Computed values

Calculations on Sc2Cr4Si3C3 in C2/c with DFT-r2SCAN yield a maximum ρλ over the transport axes of 94.3 ×10⁻¹⁶ Ω m².
Calculations on Ag2PbCl4 in C2/m with r²SCAN+rVV10 yield an energy offset between the first and second valence bands of 0.18 eV.
Calculations on Ti6IrPt5 in C2/m with DFT-r2SCAN yield a volume per atom of 15.3 Å3/atom.
Calculations on Cu2ZnSnSe3S in P1 with DFT-r2SCAN yield a CBM effective mass of 0.07 m₀.
Calculations on C15H16O3S in Pc with DFT-HSE06 yield a computed energy gap of 4.20 eV.
With DFT-r2SCAN, we obtain for Sr2Pt8Ge in Amm2 an optical dielectric constant (real part, 633 nm) of -6.7 and an imaginary dielectric function ε2(633 nm) of 23.
With r²SCAN+rVV10 shifted to the HSE06 gap, we obtain for C16H10AgClN2O4 in Pc a n (λ = 589 nm, E at 24° to c) of 1.90, a refractive index at 589 nm for light polarized along b of 1.99 and an index of refraction at 589 nm along a principal axis tilted 49° from a of 2.26.
Calculations on Zn4P6N12Te in I-43m with DFT-r2SCAN yield a CBM effective mass of 1.10 m₀.
Calculations on CaMn6Ge6 in P6/mmm with DFT-r2SCAN yield a CIELAB lightness of 77, a CIE a* of 2, a b* of 4 and a C*ab of 4.
Calculations on Zr5Al2Sb in I4/mcm with DFT-r2SCAN yield a CIELAB lightness of 74, a CIE a* of 0.00, a b* of 3 and a C*ab of 3.
With DFT-r2SCAN, we obtain for ZrV4Mo5 in P4/mmm a computed energy gap of 0.00 eV.
With DFT-r2SCAN, we obtain for TlBa2ReN4 in P2_1/m a ΔHf of -0.76 eV per atom.